Ba2AgAuBi2 (space group P-6m2); MACE-MPA-0 (machine-learned potential); formation enthalpy -0.73 eV per atom